At the rev-vdW-DF2 level, HCl adsorbed on a silicon-terminated Mo3Si(110) slab precovered with 8.9 carbon atoms per nm² (slab area 1.35 × 10⁻¹⁴ cm² per cell) (remark: this method missed its lab check on clean surfaces; the surface itself rearranges; may include a further rebuilding of the surface) shows a chemisorption or physisorption energy (negative if bound) of -0.31 eV and a weakening of adsorption relative to the clean surface (positive if weaker) of -0.02 eV.
According to r2SCAN+rVV10, the reaction Bi (adatom) + As (top layer) → Bi (top layer) + As (adatom) (an adatom's exchange into the top layer) on clean InAs (110) facet (slab model with a 1.57 nm² lateral cell) (remark: not checked against measurements) has an energy change of the reaction of 0.70 eV.
According to r2SCAN with half a core hole, a random O atom in amorphous InGaZnO_x (In/Ga/Zn molar ratio 5/1/6) (no defects introduced) (remark: such values missed their lab check; a learned potential made the glass) has a site-averaged O K-edge NEXAFS centroid for the 10 atoms with a first coordination shell of 3 In and 1 Zn (528–548 eV window, 1 eV broadening, calibrated to the experimental peak position of ZnO) of 538.43 eV, an O K-edge NEXAFS centroid position (528 to 548 eV, broadened by 1 eV, energy axis calibrated on the experimental ZnO peak, mean of the 3 absorbing sites with a first coordination shell of 4 In) of 538.44 eV, a 5-site mean of the normalised first moment M1/M0 of the O K-edge XAS for absorbers bonded to 1 In, 1 Ga and 2 Zn (528–548 eV integration window, 1 eV broadening, calibrated against the measured ZnO peak) of 538.81 eV, a site-averaged O K-edge NEXAFS centroid for the 3 atoms with a first coordination shell of 1 In and 2 Zn (528–548 eV window, 1 eV broadening, calibrated to the experimental peak position of ZnO) of 538.53 eV, a site-averaged O K-edge NEXAFS centroid for the 7 atoms with a first coordination shell of 1 In and 3 Zn (528–548 eV window, 1 eV broadening, calibrated to the experimental peak position of ZnO) of 538.75 eV and an O K-edge NEXAFS centroid position (528 to 548 eV, broadened by 1 eV, energy axis calibrated on the experimental ZnO peak, mean of the 3 absorbing sites with a first coordination shell of 4 Zn) of 538.91 eV.
At the ωB97X-D3(BJ) level, the reactant complex of the gas-phase oxidative addition Ru(CH3)Cp(CO) + CH3OH → RuH(CH3O)(CH3)Cp(CO) (spin singlet) shows a length of the O–H bond that is cleaved in the reaction of 0.97 angstrom, a bond order (Mayer) of the O–H bond broken on going from reactants to products of 0.93, a separation of the ruthenium and oxygen atoms between which the reaction forms a bond of 2.18 angstrom, a Mayer bond order of the Ru–O bond formed in the reaction of 0.31, a separation of the ruthenium and hydrogen atoms between which the reaction forms a bond of 2.57 angstrom and a Mayer bond order of the Ru–H bond formed in the reaction of 0.03.
According to r²SCAN, cubic BN (F-43m) with C at 6.25% of the N positions and a dopant density of 5.3 × 10²¹ /cm³ (neutral dopants in a periodic supercell, undoped r2SCAN lattice parameters, without SOC) (remark: the same calculation in HSE06 missed its lab check) has a calculated band-gap change ΔEg for jellium hole doping of the pure host to the same carrier concentration of 0.106 eV, an optical effective mass of the undoped host with the same number of holes in a jellium background of 0.765 mₑ and an unscreened intraband plasma energy ħω_p of the undoped host cell charged with an equal number of holes in jellium of 3.10 eV.
According to collision-limit rate theory on PBE0-D3(BJ)//ωB97X-D3(BJ), the gas-phase protolysis Al(CH3)2Cl + CH3CH2OH → Al(CH3CH2O)(CH3)2 + HCl (remark: the same calculation in ωB97M-V missed its lab check on rates; no saddle was found, and the real rate may be far lower) has a log10 of the upper-bound bimolecular rate constant in cm³/(molecule·s) at 100 °C (high-pressure limit) of -14.9, a log10 of the upper-bound bimolecular rate constant in cm³/(molecule·s) at 200 °C (high-pressure limit) of -13.9, a log10 of the upper-bound bimolecular rate constant in cm³/(molecule·s) at 300 °C (high-pressure limit) of -13.3 and a log10 of the upper-bound bimolecular rate constant in cm³/(molecule·s) at 400 °C (high-pressure limit) of -12.9.
At the transition-state theory on PBE0-D3(BJ) on r2SCAN+rVV10 geometries level, one HF molecule in SiO2 (amorphous, ordinary density, from bond switching) (remark: not checked against measurements; the glass is a bond-switching model; uncertain by an order of magnitude or more; a real film may be far more permeable) shows a median log10 gas permeability over 5 cells (mol·m⁻¹·s⁻¹·Pa⁻¹, dilute limit, 200 °C) of -16.4, a median log10 gas permeability over 5 cells (mol·m⁻¹·s⁻¹·Pa⁻¹, dilute limit, 400 °C) of -16.0 and a median log10 gas permeability over 5 cells (mol·m⁻¹·s⁻¹·Pa⁻¹, dilute limit, 900 °C) of -15.4.
According to optB86b-vdW, the AbbA BccB-to-AbbA CaaC sliding transition of a parallel GaSe-type GaTe bilayer (stacking listed bottom to top, anions in uppercase) (remark: not checked against measurements) has a lattice constant (fixed at the monolayer value) of 4.083 angstrom, a change in the electrostatic potential rise from the vacuum below to the vacuum above of 100.6 mV, a switchable 2D polarization (half the absolute change in out-of-plane dipole moment per unit area) of 0.445 pC/m, a 2D stiffness coefficient C11 of a single layer of 60.2 N/m and a 2D stiffness coefficient C12 of a single layer of 13.4 N/m.